Calculated properties

GLLB-SC predicts that KAs4O6Cl (space group P6/mmm, hexagonal) has a calculated band-gap energy of 5.73 eV.
PBEsol+DMFT gives NbTaAl (space group Imma, orthorhombic) (lattice fixed to that of NbWAl) a calculated band-gap energy of 0.00 eV.
revM11 gives AsNO (space group I2_12_12_1, orthorhombic) (lattice fixed to that of PNO) a calculated band-gap energy of 9.83 eV.
HSE06 predicts that FeB-type manganese monoboride (-2% isotropic strain within the (100) plane) has a calculated band-gap energy of 0.00 eV. When unstrained MnB (Pnma) is measured, the band gap is 0 eV (a metal, no gap).
HSE06 predicts that K2CdGeO4 (space group I-4, tetragonal) has a calculated band-gap energy of 4.06 eV.
HSE06 predicts that AlZrSiN (space group P63mc) has a calculated band-gap energy of 0.00 eV.
r2SCANh gives BaSiTe3 (space group P-1, triclinic) a calculated band-gap energy of 1.89 eV.
rMS-RPBEl gives In6LuScO2 (space group Fm-3m, cubic) a calculated band-gap energy of 0.00 eV.
r2SCAN0 gives Al3As2Sb (space group P3m1, trigonal) a calculated band-gap energy of 2.20 eV.
MVS gives MgHg5S5Se (space group Cm, monoclinic) a calculated band-gap energy of 1.06 eV.
rSCAN predicts that Li2RuIn (space group F-43m) has a calculated band-gap energy of 0.00 eV.
r2SCAN gives ferroelectric lithium tantalate (uniaxial [0001] strain of -3%) a calculated band-gap energy of 4.41 eV. In the lab, unstrained LiTaO3 (R3c) shows a band gap of 4.8 eV.
HSE06 predicts that Pb2Hg2Se3Te (space group R3m, rhombohedral) has a calculated band-gap energy of 0.77 eV.
PBEsol predicts that Mg2CdIr9 (space group Imm2, orthorhombic) has a calculated band-gap energy of 0.00 eV.
PBEsol predicts that K2PtSe2 (space group Immm, orthorhombic) ([100]–[010] shear strain: +0.75%) has a calculated band-gap energy of 0.88 eV.
HSE06+D3(BJ) gives Nb8TeS3 (space group I4mm) a calculated band-gap energy of 0.00 eV.
HSE06 predicts that GeSiC (space group P3m1, trigonal) (pressurized to 3 GPa) has a calculated band-gap energy of 0.00 eV.
mBEEF gives LaInCu2O4 (space group P-3m1, trigonal) (lattice fixed to that of LaYCu2O4) a calculated band-gap energy of 0.49 eV.
EV93 gives Sr2Mn2OTe2F2 (space group I4/mmm, tetragonal) (-1.5% [110] uniaxial strain, lateral dimensions fixed) a calculated band-gap energy of 0.57 eV.
HSE06 gives SrPtP2 (space group P2/m, monoclinic) (lattice fixed to that of SrPtAs2) a calculated band-gap energy of 0.00 eV.
PBE0 gives Cs2ThBr5I (space group I4mm, tetragonal) (uniaxial [100] strain of +0.8%) a calculated band-gap energy of 5.58 eV.
HSE03+SOC predicts that Ba4CuZn (space group P4/mmm, tetragonal) (lattice fixed to that of Ba4AgZn) has a calculated band-gap energy of 0.00 eV.
HSE06 predicts that PdS6F2 (space group C2/m, monoclinic) has a calculated band-gap energy of 2.29 eV.
BLYP predicts that SrZnC2O6 (space group R-3, rhombohedral) (+1.5% biaxial (10-10) strain at constant perpendicular cell length) has a calculated band-gap energy of 3.66 eV.